Simulation summary

[CCSD(T)//ωB97X-D3(BJ)] gas-phase dissociative electron attachment e⁻ + La(NHMe)3 → La(NHMe)2⁻ + NHMe (remark: not checked against measurements): thermochemical onset at 0 K = 2.87 eV
[PBEsol ΔSCF on r2SCAN+rVV10 geometries] amorphous HfO2 with 6.7 OH per nm², N atom (bonded to 2 H and C, and to Hf of the surface) of intact adsorbed tBuNH2, coverage 0.84 per nm² (remark: not checked against measurements; one small patch, and a learned potential made the glass): core-level N 1s binding-energy shift (relative to N bonded to 2 H and C in gaseous tBuNH2) = -0.43 eV
[r2SCAN meta-GGA] amorphous multicomponent oxide with In, Ga and Zn cations in a mole ratio of 1:1:4, O atom (bonded to 2 In and 2 Zn; 2.39 Å from the defect) at an O vacancy with one H 4.2 Å away (charge -1; as H on metal; the missing O was bonded to 1 In and 3 Zn; the metals nearest to the vacant site are Ga at 1.5 Å, In at 1.8 Å, Zn at 2.5 Å, Zn at 2.6 Å and Zn at 3.3 Å) (remark: not checked against measurements; a learned potential made the glass; metals trap two of the electrons, and in HSE06 such forms are almost never as stable as charge +1; without the cell's charged background, about 0.2 eV higher per unit of positive charge; with the core hole its sign may differ): initial-state ΔBE(O 1s) vs. the O mean in the defect-free film = -0.53 eV, defect-induced initial-state shift in the O 1s binding energy of the same atom = -0.31 eV
[harmonic transition-state theory on RPBE//rev-vdW-DF2] breakdown of Ir(CH2CHCH2)3* into Ir(CH2CHCH2)2* and CH2CHCH2* on an Ir(211) surface carrying a preadsorbed H layer of 5.5 atoms per nm², slab cell with a surface area of 1.82 nm² (remark: any barrier to entering the layer is left out; may be too fast, as any rise to the separated fragments isn't counted): log10(s_r) at 300 °C, with s_r the reactive sticking coefficient without blocking by the layer = -1.9